Computed values

DFT-r2SCAN predicts that a Mg dopant on a Nb site in hexagonal NbB2 [P6/mmm, hexagonal] has a Bader charge of Mg of 1.70 e, a magnetic moment of Mg of 0 μB, a relaxation volume of -0.6 Å³, a shortest Mg-B distance of 2.43 Å and a shortest Mg-Nb distance of 3.10 Å.